Computed values

We ran DFT-PBEsol on Cs1 Te2 Y1 (R3m) and found that its me* is 0.47 m_e. When ordered MgS0.2Se0.8 (Immm) (at 2 GPa) is calculated with r2SCAN-L, the atomic volume is 19 Å3/atom. When Ag4IClBr2 (I-4) is calculated with DFT-r2SCAN, the Debye characteristic temperature from elastic data is 78.83 K. We ran BEEF-vdW on Nb3Pd (Pm-3n) and found that its bulk modulus is 181 GPa. We ran DFT-PBEsol on Cd1 Mg2 Se4 Zn1 (Cm) (+0.8% biaxial strain in the (001) plane) and found that its static dielectric constant κ is 9. When Al2 Cu1 Ta1 (P4/mmm) is calculated with DFT-PBEsol, the stiffness matrix element C13 is 98.74 GPa, the stiffness matrix element C33 is 260.0 GPa, the stiffness matrix element C44 is 102.2 GPa, the Drude plasma energy ħω_p averaged over directions is 5.048 eV, the bare in-plane plasma frequency ωp,ab is 4.909 eV and the Drude plasma energy ħω_p along the c axis is 5.317 eV. We ran DFT-PBEsol on Al1 Li1 Se4 Zn2 (I-42m) and found that its lowest zone-centre optic mode frequency (negative when imaginary) is 70.84 1/cm, its mean electronic dielectric constant ε∞ is 6.205 and its directionally averaged long-wavelength refractive index is 2.491. We ran GFN1-xTB (tight binding) on rhombohedral Bi2Te3 (R-3m) (+1.5% uniaxial strain along [11-20]) and found that its lowest zone-centre optic mode frequency (negative when imaginary) is 45.66 1/cm. We ran DFT (LDA) on La1 Mg2 Zn2 (I4/mmm) and found that its electronic density of states near the Fermi level (within about 0.2 eV) is 0.891 states/eV per atom. When Cs2 S3 Si1 (C2/m) (-1.5% uniaxial strain along [010]) is calculated with DFT-HSE06, the calculated lowest direct band-gap energy E_dir is 4.067 eV. When Au1 H2 Li1 (R-3m) (-1% uniaxial strain along [11-20]) is calculated with DFT-PBEsol, the strain energy per atom is 0.219 meV per atom and the uniaxial stress (tension positive) is -0.512 GPa. When ordered Zn0.25Hg0.75Te (P-43m) is calculated with SG4, the ΔEf is -0.2 eV/atom. We ran DFT-HSE06 on Ra4 S3 Se3 Sr2 (C2) (remark: doubtful: it includes the strain energy of another functional's geometry) and found that its excess enthalpy over a mechanical mixture of Immm Ra2SrS3 and Immm Ra2SrSe3 is 6.881 meV per atom. When Ba1 O8 P2 Si1 (C2/m) (-2% uniaxial strain along [010]) is calculated with DFT-r2SCAN (remark: without LO-TO splitting), the top zone-centre optical mode is 1224 1/cm. When ordered Sn0.25Si0.25Ge0.5 (P-4m2) (-1.5% biaxial strain in the (001) plane) is calculated with PBE0, the calculated lowest direct band-gap energy E_dir is 1.490 eV. When Cd1 S5 Sn4 (I4) is calculated with SevenNet-l3i5 (machine-learned potential), the bulk modulus is 37 GPa. We ran PET-MAD-S 1.6 (machine-learned potential) on Al1 As1 In3 P3 (Amm2) and found that its atomic volume is 25 Å3/atom. When Al2 As3 In4 Sb3 (P3m1) is calculated with DFT-r2SCAN, the atomic volume is 30 Å3/atom. We ran WC on As1 Ca1 Sc1 (P4/nmm) and found that its ΔEf is -1.0 eV/atom. We ran PET-OMat-S (machine-learned potential) on Ni2 Si1 (P-62m) (remark: without LO-TO splitting) and found that its top zone-centre optical mode is 401 1/cm. We ran HSE12s on Ag5 Sn1 (R32) (+1.2% biaxial strain in the (10-10) plane) and found that its strain energy per atom is 0.183 meV per atom and its average in-plane normal stress (+ tensile, − compressive) is 0.566 GPa. When Cd1 N1 Zr2 (Cmcm) is calculated with DFT (LDA), the electronic density of states near the Fermi level (within about 0.2 eV) is 0.544 states/eV per atom. When Nb2 W5 (R-3m) (-0.5% biaxial strain in the (0001) plane) is calculated with DFT-HSE06 (remark: doubtful: differences from other cells or methods may come from unequal k-meshes, smearings or other settings), the average in-plane normal stress (+ tensile, − compressive) is -2.074 GPa. When Ag1 Cu1 Sn8 (C222) is calculated with DFT-r2SCAN, the atomic volume is 25 Å3/atom.